[r2SCAN+rVV10] a shorted capacitor of wurtzite Al0.67Sc0.33N (0001) between V-ended VN(111) electrodes, 8 cation planes thick, ordered alloy with zigzag chains of the rarer cation, rock-salt VN strained to fit the film, abrupt single-domain model, at the interface that the polarization points toward (remark: not checked against measurements; an electrode reconstructed): areal density of Al(film)–V(electrode) contacts = 21.7 per nm², length of the shortest contact between aluminum in the film and vanadium in the electrode = 2.81 angstrom, average Al(film)–V(electrode) contact distance = 2.91 angstrom